Q: What does binary-encounter-Bethe (BEB) theory on G0W0 levels//ωB97X-D3(BJ) give for gaseous SnCl2(NEtMe) (name: dichloro(ethylmethylamido)tin) (remark: not checked against measurements)?
A: The total electron-impact ionization cross section at 70 eV is 22.6 Å², the total electron-impact ionization cross section at 100 eV is 21.5 Å², the total electron-impact ionization cross section at 200 eV is 16.5 Å², the total electron-impact ionization cross section at 500 eV is 9.41 Å² and the total electron-impact ionization cross section at 1000 eV is 5.63 Å².

Task: estimate the binary-encounter-Bethe (BEB) theory on G0W0 levels//ωB97X-D3(BJ) result for gaseous AgMe (name: methylsilver) (remark: not checked against measurements).
Answer: total electron-impact ionization cross section at 70 eV 9.67 Å², total electron-impact ionization cross section at 100 eV 9.51 Å², total electron-impact ionization cross section at 200 eV 7.80 Å², total electron-impact ionization cross section at 500 eV 4.75 Å² and total electron-impact ionization cross section at 1000 eV 2.93 Å²

Task: estimate the binary-encounter-Bethe (BEB) theory on G0W0 levels//ωB97X-D3(BJ) result for gaseous SnF2(NH2) (name: amidodifluorotin) (remark: not checked against measurements).
Answer: total electron-impact ionization cross section at 70 eV 8.37 Å², total electron-impact ionization cross section at 100 eV 8.49 Å², total electron-impact ionization cross section at 200 eV 7.19 Å², total electron-impact ionization cross section at 500 eV 4.47 Å² and total electron-impact ionization cross section at 1000 eV 2.77 Å²

Task: estimate the binary-encounter-Bethe (BEB) theory on G0W0 levels//ωB97X-D3(BJ) result for gaseous SiCl3(NiPr2) (name: trichloro(diisopropylamino)silane) (remark: not checked against measurements).
Answer: total electron-impact ionization cross section at 70 eV 32.3 Å², total electron-impact ionization cross section at 100 eV 31.2 Å², total electron-impact ionization cross section at 200 eV 24.3 Å², total electron-impact ionization cross section at 500 eV 14.1 Å² and total electron-impact ionization cross section at 1000 eV 8.46 Å²

Q: What does binary-encounter-Bethe (BEB) theory on G0W0 levels//ωB97X-D3(BJ) give for gaseous AlH(SMe) (name: hydrido(methanethiolato)aluminium) (remark: not checked against measurements)?
A: The total electron-impact ionization cross section at 70 eV is 11.3 Å², the total electron-impact ionization cross section at 100 eV is 10.4 Å², the total electron-impact ionization cross section at 200 eV is 7.66 Å², the total electron-impact ionization cross section at 500 eV is 4.24 Å² and the total electron-impact ionization cross section at 1000 eV is 2.51 Å².

Task: estimate the binary-encounter-Bethe (BEB) theory on G0W0 levels//ωB97X-D3(BJ) result for gaseous GeMeI3 (name: triiodo(methyl)germane) (remark: not checked against measurements).
Answer: total electron-impact ionization cross section at 70 eV 22.8 Å², total electron-impact ionization cross section at 100 eV 20.8 Å², total electron-impact ionization cross section at 200 eV 15.1 Å², total electron-impact ionization cross section at 500 eV 8.25 Å² and total electron-impact ionization cross section at 1000 eV 4.86 Å²

Q: What does binary-encounter-Bethe (BEB) theory on G0W0 levels//ωB97X-D3(BJ) give for gaseous GeFI2 (name: fluorodiiodogermyl radical) (remark: not checked against measurements)?
A: The total electron-impact ionization cross section at 70 eV is 14.7 Å², the total electron-impact ionization cross section at 100 eV is 13.7 Å², the total electron-impact ionization cross section at 200 eV is 10.3 Å², the total electron-impact ionization cross section at 500 eV is 5.82 Å² and the total electron-impact ionization cross section at 1000 eV is 3.47 Å².

Q: What does binary-encounter-Bethe (BEB) theory on Hartree-Fock orbitals with an ωB97M-V threshold give for gaseous ScPhCl2 (name: dichloro(phenyl)scandium) (remark: not checked against measurements)?
A: The total electron-impact ionization cross section at 70 eV is 21.2 Å², the total electron-impact ionization cross section at 100 eV is 20.6 Å², the total electron-impact ionization cross section at 200 eV is 16.2 Å², the total electron-impact ionization cross section at 500 eV is 9.48 Å² and the total electron-impact ionization cross section at 1000 eV is 5.74 Å².

Task: estimate the binary-encounter-Bethe (BEB) theory on G0W0 levels//ωB97X-D3(BJ) result for gaseous TeS2 (name: tellurium disulfide) (remark: not checked against measurements).
Answer: total electron-impact ionization cross section at 70 eV 13.1 Å², total electron-impact ionization cross section at 100 eV 12.0 Å², total electron-impact ionization cross section at 200 eV 8.71 Å², total electron-impact ionization cross section at 500 eV 4.76 Å² and total electron-impact ionization cross section at 1000 eV 2.80 Å²

Task: estimate the binary-encounter-Bethe (BEB) theory on G0W0 levels//ωB97X-D3(BJ) result for gaseous ZrHCl2 (name: dichlorohydridozirconium) (remark: not checked against measurements).
Answer: total electron-impact ionization cross section at 70 eV 12.2 Å², total electron-impact ionization cross section at 100 eV 11.6 Å², total electron-impact ionization cross section at 200 eV 8.87 Å², total electron-impact ionization cross section at 500 eV 5.06 Å² and total electron-impact ionization cross section at 1000 eV 3.03 Å²

Task: estimate the binary-encounter-Bethe (BEB) theory on G0W0 levels//ωB97X-D3(BJ) result for gaseous GaHF (name: fluorohydridogallium) (remark: not checked against measurements).
Answer: total electron-impact ionization cross section at 70 eV 4.71 Å², total electron-impact ionization cross section at 100 eV 4.81 Å², total electron-impact ionization cross section at 200 eV 4.26 Å², total electron-impact ionization cross section at 500 eV 2.86 Å² and total electron-impact ionization cross section at 1000 eV 1.87 Å²

Q: What does binary-encounter-Bethe (BEB) theory on G0W0 levels//ωB97X-D3(BJ) give for gaseous AsCl2(NHtBu) (name: (tert-butylamino)dichloroarsine) (remark: not checked against measurements)?
A: The total electron-impact ionization cross section at 70 eV is 24.6 Å², the total electron-impact ionization cross section at 100 eV is 23.6 Å², the total electron-impact ionization cross section at 200 eV is 18.3 Å², the total electron-impact ionization cross section at 500 eV is 10.6 Å² and the total electron-impact ionization cross section at 1000 eV is 6.34 Å².